Calculated properties

When AlMe3 adsorbed on bare amorphous Al2O3 (coverage 0.90 per nm², intact) is calculated with RPBE-D3//r2SCAN+rVV10 (remark: not checked against measurements; one small patch, and a learned potential made the glass; counts from the monomer, though the vapour can be largely dimers; at best metastable, as a reacted form is lower in r2SCAN+rVV10), the E_slab+ads − E_slab − E_ads,free is -2.25 eV.
When adsorbed CF2CO on Ir(211) is calculated with optB88-vdW//rev-vdW-DF2 (remark: the same calculation in rev-vdW-DF2 missed its lab check), the chemisorption or physisorption energy (negative if bound) is -3.28 eV and the formation energy relative to H2O(g), CH4(g), HF(g) and H2(g) is 3.28 eV.
When NO adsorbate on a clean bixbyite Y2O3(111) slab (non-dissociative adsorption, θ = 0.52 nm⁻²) is calculated with ωB97M-V//r2SCAN+rVV10 (remark: not checked against measurements), the E_slab+ads − E_slab − E_ads,free is -0.33 eV.
We ran optB88-vdW//rev-vdW-DF2 on SiI3OCH(CH2N(CH3)2)(CH3) on NiSi(111) with mixed Ni–Si termination (remark: the same calculation in rev-vdW-DF2 missed its lab check) and found that its chemisorption or physisorption energy (negative if bound) is -1.93 eV and its formation energy (against CH4(g), NH3(g), H2O(g), SiH4(g), HI(g) and H2(g)) is -0.47 eV.
When H2 adsorbed on Mo(110) with a precoverage of 1.8 CH2CHCH2 nm⁻² (surface cell area 1.12 nm²) is calculated with r2SCAN+rVV10//rev-vdW-DF2 (remark: the same calculation in rev-vdW-DF2 missed its lab check on clean surfaces), the chemisorption or physisorption energy (negative if bound) is -0.49 eV.
When CF4 on α-cristobalite SiO2(101) with 2.4 trimethylsiloxy and 2.4 OH groups per nm² (non-dissociative adsorption, θ = 0.61 nm⁻²) is calculated with RPBE-D3//r2SCAN+rVV10 (remark: not checked against measurements; one of several forms of this termination), the E_slab+ads − E_slab − E_ads,free is -0.11 eV.
When the cyclo-CH2CH2CH2CH2CH2 adsorption structure on HfN(100) with Hf/N surface termination is calculated with RPBE//rev-vdW-DF2 (remark: the same calculation in rev-vdW-DF2 missed its lab check; the program warned about an electronic state), the chemisorption or physisorption energy (negative if bound) is 0.28 eV and the ΔE_form (ref. CH4(g) and H2(g)) is 4.38 eV.
We ran r2SCAN+rVV10 on benzotriazole adsorbed on amorphous Si3N4 with 4.3 NH2 and 4.3 NH per nm² (non-dissociative adsorption, θ = 0.86 nm⁻²) (remark: not checked against measurements; one small patch, and a learned potential made the glass; the surface is metastable, as it has a lower form) and found that its E_slab+ads − E_slab − E_ads,free is -1.08 eV.
We ran r2SCAN+rVV10 on Zr(NMe2)4 adsorbed on hydroxylated rutile SnO2(110), with 4.7 terminal OH and 4.7 bridging OH per nm² (non-dissociative adsorption, θ = 0.78 nm⁻²) (remark: not checked against measurements; the gap nearly closes, so it's sensitive to the cell and method; depends on the slab's thickness; at best metastable, as a reacted form is lower in r2SCAN+rVV10) and found that its E_slab+ads − E_slab − E_ads,free is -1.07 eV.
We ran ωB97M-V//r2SCAN+rVV10 on ZrCp(NMe2)3 adsorbed on chlorinated monoclinic HfO2(-111), with 2.3 terminal Cl and 6.9 bridging Cl per nm² (non-dissociative adsorption, θ = 0.76 nm⁻²) (remark: not checked against measurements) and found that its E_slab+ads − E_slab − E_ads,free is -0.85 eV.
We ran r2SCAN+rVV10//rev-vdW-DF2 on cyclo[CH2CH2CH2CH2CH2CH2CH2CH2] adsorbed on Ru(0001) (remark: the same calculation in rev-vdW-DF2 missed its lab check) and found that its chemisorption or physisorption energy (negative if bound) is -1.12 eV and its ΔE_form (ref. CH4(g) and H2(g)) is 5.07 eV.
When atomic O adsorbed on bare C54-TiSi2(001) (coverage of 0.64 nm⁻²) is calculated with rev-vdW-DF2 (remark: not checked against measurements; the thin slab distorts; the surface is metastable, as it has a lower form), the E_slab+ads − E_slab − E_ads,free is -7.12 eV and the Ead referenced to 0.5 O2 is -4.03 eV.